First-principles data

Compound & Symmetry & Case & Theory & Remark & Result \\
\hline
reaction Ir(acac)* + O* → Ir(CH3C(O)CC(CH3)O)* + OH* on Ir(211) & - & acac: acetylacetonate & RPBE//rev-vdW-DF2 & - & activation barrier from the separately adsorbed reactants 1.82 eV \\
aqueous [SnF3]⁻ & - & trigonal pyramidal, singlet & B3LYP-D4/C-PCM with no outer waters & - & highest harmonic wavenumber 434 cm-1 \\
the gas-phase dissociative electron attachment e⁻ + MoF(NH2) → Mo(NH2)⁻ + F & - & - & r²SCAN-D4//ωB97X-D3(BJ) & not checked against measurements & thermochemical threshold energy at 0 K 5.20 eV \\
gas-phase ion-pair formation e⁻ + IrCp(C2H4) → IrCp⁻ + C2H4⁺ + e⁻ & - & - & PBE0-D3(BJ)//ωB97X-D3(BJ) & not checked against measurements & thermochemical threshold energy at 0 K 12.13 eV \\
SiH3OC(CH3)(CHC(CH3)(O))/PtSi(011) (Si-terminated, cell axes b < a < c) & - & - & detailed balance with unit sticking on rev-vdW-DF2 & this method missed its lab check on binding energies; a lower, chelated state may have been missed & log10 of the desorption rate constant in s⁻¹ (200 °C) -7.3; log10 of the desorption rate constant in s⁻¹ (300 °C) -2.7; log10 of the desorption rate constant in s⁻¹ (400 °C) 0.5 \\
bare (0001) face of cobalt & - & reaction CoCp2 → C10H9Co* + H* (by C-H scission; CoCp2 = bis(cyclopentadienyl)cobalt) at a full inhibitor layer of (dimethylamino)trimethylsilane (bound by SiMe3(NMe2) → SiC5H14N* + ½ H2; 2.0 per nm²), less one molecule per cell,, supercell area of 1.47 nm² & r²SCAN+rVV10 & not checked against measurements; its electronic state is in doubt & transition-state energy (relative to the separated reactants) -0.76 eV; activation barrier (from the adsorbed state) 0.37 eV; shift of the transition-state energy by the inhibitor (inhibited less uninhibited surface, each at its best site) 0.24 eV; reaction energy (from the separated reactants to the adsorbed products) -1.69 eV \\
TiAl (titanium aluminide) & P4/mmm & (001) slab, L10 structure, 16.2 Å slab, relaxed in the 1×1 cell, cut between atomic planes 2.03 Å apart, with Ti outermost on one side and Al on the other & DFT (r2SCAN) & r2SCAN probably overstates the clean faces' magnetism & work function (on the side cut with Ti outermost) 4.21 eV; work function (on the side cut with Al outermost) 4.11 eV \\
amorphous InGaZnO_x (In/Ga/Zn molar ratio 5/1/6) & - & O atom (neighbours Zn at 1.95 Å (which has 4 O), In at 2.04 Å (5 O), In at 2.09 Å (6 O)), melt-quench model no. 4, without defects, 1 eV smearing, energy calibration from the experimental ZnO peak position & r²SCAN with half a core hole & such values missed their lab check; a learned potential made the glass & onset of the O K-edge absorption (where the cross-section reaches 0.25 Mb) 531.21 eV; centroid of the O K-edge absorption (over 528 to 548 eV) 538.48 eV; peak energy of the O K-edge absorption (1st of 3 peaks) 535.1 eV; peak energy of the O K-edge absorption (2nd of 3 peaks) 538.0 eV; peak energy of the O K-edge absorption (3rd of 3 peaks) 540.3 eV \\
gas-phase reaction Cu(Me-amd)2 → Cu(Me-amd) + Me-amd & - & Me-amd: N,N'-dimethylacetamidinato & a collision-limit estimate on ωB97M(2)//PBE0-D3(BJ) & not checked against measurements & log10 of an upper bound on the high-pressure rate constant in s⁻¹ (200 °C) -9.4; log10 of an upper bound on the high-pressure rate constant in s⁻¹ (300 °C) -4.3; log10 of an upper bound on the high-pressure rate constant in s⁻¹ (400 °C) -0.7 \\
amorphous HfO2 surface bearing 6.7 OH groups per nm² & - & H2O adsorbed on a full inhibitor layer of trichloro(propyl)silane (bound by Si(nPr)Cl3 + H* → SiC3H7Cl2* + HCl; 2.5 per nm²), supercell area of 1.19 nm² & transition-state theory on HSE06-D3(BJ)//r²SCAN+rVV10 & r2SCAN+rVV10 missed its lab check on layers' densities and losses; one patch of a glass that a learned potential made & Arrhenius activation energy of molecular desorption (250 °C) 0.58 eV; log10 of the rate constant of molecular desorption in s⁻¹ (150 °C) 9.0; log10 of the rate constant of molecular desorption in s⁻¹ (250 °C) 10.3; log10 of the rate constant of molecular desorption in s⁻¹ (350 °C) 11.2; log10 of the rate constant of molecular desorption in s⁻¹ (450 °C) 11.8 \\
diamond cubic silicon & - & substitutional Ni atom, spin-polarized, total moment 1 μB at charge state +1 and 0 μB at charge state 0 & hybrid DFT (HSE06) & the spin is unsure; such barriers missed their lab check, and real ones can be far lower & Marcus capture barrier (electron capture at charge +1) 1.33 eV; classical capture barrier from the configuration-coordinate curves (hole capture at charge 0) 0.00 eV; Marcus capture barrier (hole capture at charge 0) 0.00 eV \\
L12 Al3Sc Σ5 (210)[001] symmetric tilt boundary with Co replacing Al & - & with 2.68 solute atoms per square nanometre & r²SCAN + Landauer transport & this method missed its lab check on pure metals' clean boundaries; may not be converged & specific resistance added to the clean boundary's 1.05 fΩ m²; specific resistance 2.59 fΩ m²; mean electron reflection probability 59.8 %; Landauer conductance per area 0.2314 ×10¹⁵ S/m² \\
low-density non-crystalline InGaZnO4 (mass density 5.24 g/cm³) & - & In atom (neighbours O at 2.06, 2.07, 2.16, 2.17 and 2.25 Å; nearest metal Ga at 2.91 Å; 6.5 Å from the defect) at an O vacancy (charge +1; the missing O was bonded to 2 In and 1 Ga; nearest metals In at 2.4 Å, In at 2.5 Å, Ga at 3.1 Å, Ga at 3.1 Å and In at 3.5 Å) & LAK on r²SCAN geometries & a learned potential made the glass; this form is never the stable one in HSE06 & net s spin on the atom (in its PAW sphere) 0.003 electrons; net p spin on the atom (in its PAW sphere) 0.002 electrons; net d spin on the atom (in its PAW sphere) 0.000 electrons \\
hcp Ru(0001) / B20 CoSi(001) junction & - & bottom-to-top order, 15:5 surface-cell match, maximum strain 1.2%, 3° twist between close-packed rows of successive crystals & DFT (r2SCAN) & this method missed its lab check; an idealized interface & work of adhesion (between the lower Ru and the upper CoSi) 3.62 J/m² \\
freestanding (001)-oriented ZrO2 thin film 12 cation layers thick, cut from the ferroelectric orthorhombic Pca2_1 phase & - & P along c, adsorption of 1 OH⁻ on the P+ surface and 1 H⁺ on the P− surface per 27 Å² & r²SCAN+rVV10 & not checked against measurements & change from the bulk in the spacing between cation layers 7 and 8 (counted from the polarization's positive face) -0.1 %; change from the bulk in the spacing between cation layers 8 and 9 (counted from the polarization's positive face) 0.0 %; change from the bulk in the spacing between cation layers 9 and 10 (counted from the polarization's positive face) -0.2 %; change from the bulk in the spacing between cation layers 10 and 11 (counted from the polarization's positive face) 0.5 %; change from the bulk in the spacing between cation layers 11 and 12 (counted from the polarization's positive face) -1.3 % \\
gas-phase reaction SiBr(NMe2)3 → Si(NMe2)3 + Br & - & - & a collision-limit estimate on ωB97M(2)//PBE0-D3(BJ) & not checked against measurements & log10 of an upper bound on the high-pressure rate constant in s⁻¹ (200 °C) -30.4; log10 of an upper bound on the high-pressure rate constant in s⁻¹ (300 °C) -22.1; log10 of an upper bound on the high-pressure rate constant in s⁻¹ (400 °C) -16.3 \\
MoCl adsorbed on Mo(321) & - & - & RPBE//rev-vdW-DF2 & the same calculation in rev-vdW-DF2 missed its lab check; some starts fell apart, so it may be short-lived & formation energy (against Mo(s), HCl(g) and H2(g)) -1.44 eV \\
Cu (copper) & Fm-3m & interstitial N paired with Mn substituting for Cu, supercell, N_sites = 108 & DFT (r2SCAN) & not checked against measurements; only an order of magnitude, with no vibrational entropy & log10 of the equilibrium pairing constant (the pairs' concentration over the product of the lone atoms', all per host atom, in dilute solution at 100 °C) 8.5; log10 of the equilibrium pairing constant (the pairs' concentration over the product of the lone atoms', all per host atom, in dilute solution at 400 °C) 5.1 \\
Al impurity at the (10-12) symmetric tilt boundary with [1-210] tilt axis in hexagonal close-packed Ru & - & area per solute atom of 0.69 nm² & DFT (r2SCAN) & not checked against measurements & free-surface segregation energy from a substitutional site in bulk Ru (negative if bound) (solute left where the cleavage finds it) -0.85 eV \\
single Pd atom on suspended 1H-MoS2 monolayer with a nearest opposite-face pair of S vacancies at 2% biaxial tension & - & adsorption geometry, 79-atom sheet under periodic boundary conditions & r²SCAN+rVV10 & - & highest filled level relative to the vacuum (on the atom's side) -5.81 eV; lowest empty level relative to the vacuum (on the atom's side) -4.80 eV \\
TiSi2 (titanium disilicide) & Fddd & Ni in an interstitial position & DFT (r2SCAN) & not checked against measurements & solution energy (against bulk Ni) 0.42 eV \\
gaseous HfClBr & - & name: bromochlorohafnium & ωB97M-V//ωB97X-D3(BJ) & spin-contaminated & Hf 6s share of the orbital emptied by vertical ionization 56 %; Hf 5d share of the orbital emptied by vertical ionization 40 %; share of the orbital emptied by vertical ionization that lies outside the free atoms' occupied shells 5 %; root-mean-square radius of the orbital emptied by vertical ionization 1.7 Å \\
solid Ga(PMe3)ClH2 & - & P21 molecular crystal, primitive cell of 2 formula units & r²SCAN+rVV10//rev-vdW-DF2 & the same calculation in rev-vdW-DF2 missed its lab check on differences between like compounds; melting and decomposition are ignored & log10 of the vapor pressure in Pa (25 °C) -0.6; log10 of the vapor pressure in Pa (75 °C) 1.6; log10 of the vapor pressure in Pa (125 °C) 3.3; sublimation temperature at a vapor pressure of 1 Torr 362 K \\
Zr2Si (dizirconium silicide) & I4/mcm & interstitial Zr & DFT (PBEsol) & the same calculation in r2SCAN missed its lab check on diffusion in compounds & migration barrier (along c) 0.54 eV; activation energy of diffusion, formation plus migration (along c, stoichiometric crystal at 300 °C) 6.40 eV \\
reaction Si2H6* → SiH3SiH2* + H* on Ni/Si-terminated NiSi(111) precovered with 1.9 acac per nm² & - & 1.54 nm² cell, acac: acetylacetonate & r²SCAN+rVV10//rev-vdW-DF2 & not checked against measurements & reaction energy (each species adsorbed separately) -1.25 eV \\
gaseous OsO2F⁻ & - & singlet, anion of: fluorodioxoosmium & PBE0-D3(BJ)//ωB97X-D3(BJ) & - & electronic energy of the triplet relative to the singlet 0.31 eV \\
gas-phase dissociation GaMe(OEt) → Ga(OEt) + CH3 & - & - & CCSD(T)//ωB97X-D3(BJ) & not checked against measurements & bond dissociation energy at 0 K 0.87 eV \\
2H-tungsten disulfide & - & Ag in an interstitial position & r²SCAN+rVV10 & - & Bader charge of the Ag atom (defect charge +1) 0.58 e; Bader charge of the Ag atom (defect charge 0) 0.50 e \\
O vacancy with added NH near the interface of amorphous HfO2 on amorphous In2O3 & - & in the amorphous HfO2, 5.4 Å away from interface 1 & TASK & one site in one model; shallow levels aren't counted; the passivant doesn't stay bonded at the defect; includes a wider rearrangement of the stack & stable charge with the Fermi level at the VBM of amorphous In2O3 4 e; stable charge with the Fermi level at the CBM of amorphous In2O3 0.00 e \\
HfF4(s) & C2/c & etch reaction HfF4(s) + TMEDA(g) → HfF4(TMEDA)(g) (TMEDA = tetramethylethylenediamine) & RPBE//r²SCAN+rVV10 & only r2SCAN+rVV10 has a lab check's verdict & overall reaction energy per atom removed -0.51 eV \\
gas-phase dissociative ionization e⁻ + MoCpH → MoH + Cp⁺ + 2 e⁻ & - & - & PBE0-D3(BJ)//ωB97X-D3(BJ) & not checked against measurements; a ground state's spin is unsure & thermochemical threshold energy at 0 K 11.19 eV \\
Sr2ZrO4 member of the Ruddlesden-Popper homologous series & - & biaxially strained (001) film, ε = +2%, space group P42/ncm & r²SCAN+rVV10 & not checked against measurements & mean bond length of Sr 2.611 Å; shortest bond of Sr 2.391 Å; effective coordination number of Sr 6.2; largest displacement of Sr from its ideal site 0.17 Å; mean bond length of Zr 2.111 Å; shortest bond of Zr 2.083 Å \\